First-principles data

Calculations on the gas-phase addition W((CH3)3CN)2(N(CH3)2)2 + HCl → W((CH3)3CNH)((CH3)3CN)(N(CH3)2)2Cl with ωB97X-D3(BJ) yield a Hirshfeld atomic charge on tungsten in reactant 1 of 0.65 e, a length of the hydrogen–chlorine bond that reacts in the second reactant of 1.28 angstrom and a second-reactant Mayer bond order for the H–Cl bond that undergoes reaction of 0.99.
Calculations on vanadium in an interstitial position in germanium (at the measured lattice, charge +1, spin 2, about Td symmetry, nucleus: Ge with 4 Ge at 2.45 Å, 6.33 Å from the atom with the most spin, mean of 24 alike) with DD-PBE0 on HSE06 geometries (remark: a mean over unlike nuclei or directions) yield a N↑ − N↓ in the atom's Voronoi cell of 0.004 electrons.
Calculations on an ordered monolayer of the carboxylic acid C13H23F3O2 (R-COOH → RCOO* + ½ H2, R = 12,12,12-trifluorododecyl) on unmodified tantalum (110) (grafting density 3.26 molecules/nm², 1 per simulation cell) with r2SCAN+rVV10 on rev-vdW-DF2 geometries (remark: not checked against measurements; a carboxylate has bent over, and binds through its carbon too) yield a monolayer formation energy per molecule from the uncoated substrate and the vapor (negative values favorable) of -5.13 eV.
With r2SCAN with HSE06 band edges, we obtain for platinum in an interstitial position (Pt(i)) in rutile magnesium fluoride (remark: a lower state may be missing; spin-orbit coupling matters here, and is left out; less sure for a partly filled d or f shell; an unsure finite-size correction; the host's gap may be too narrow) a (+2/+3) level relative to the valence band maximum of 1.97 eV, a (+2/+3) level's depth below the conduction band minimum of 7.50 eV, a (+1/+2) level relative to the valence band maximum of 3.85 eV and a (+1/+2) level's depth below the conduction band minimum of 5.62 eV.
Calculations on aniline adsorbed on GaAs(110), with one OH on each top Ga and one H on each top As (molecular adsorption, coverage 0.74 nm⁻²) with RPBE-D3//r2SCAN+rVV10 (remark: not checked against measurements; the clean slab may have lower forms; a bond of the surface opens) yield an energy of adsorption, negative when adsorption is favorable of -0.75 eV.
With HSE06 ΔSCF on r2SCAN+rVV10 geometries, we obtain for a C atom (bonded to 3 H and C; one of 3 alike) of intact adsorbed AlEt3 on clean anatase TiO2(101) surface (areal coverage of 0.86 per square nanometer) (remark: its lab check passed, but had no case like this; at best metastable, as a reacted form is lower) a C 1s BE (vs. E_vac of the adsorbate-free surface, one-point calibration to experiment) of 289.51 eV.
Calculations on a surface Al atom (bonded to F and 3 N; 1.7 Å below the adsorbate-free surface's top heavy atom; one of 3 alike) beside intact adsorbed SiMe3Cl on AlN(0001) with 3/4 ML of F (1 ML = one per top-layer Al atom) (areal coverage of 1.00 per square nanometer) with r2SCAN ΔSCF on r2SCAN+rVV10 geometries (remark: its lab check passed, but had no case like this; the slab has an unscreened polarization field; the slab's own field lowers the top's lines by roughly 0.55 eV against the substrate's; its calibration, in a metal, may not carry over; at best metastable, as a reacted form is lower; a bond of the surface opens) yield an Al 2p3/2 BE (vs. E_vac of the adsorbate-free surface, one-point calibration to experiment) of 79.73 eV.
With r2SCAN meta-GGA, we obtain for vacancy-mediated migration of rhodium in zirconium mononitride (No. 225) (substituting for N, as a complex with a vacant N site) (remark: this method missed its lab check) an activation energy for diffusion with a frozen-in vacancy concentration of 3.30 eV.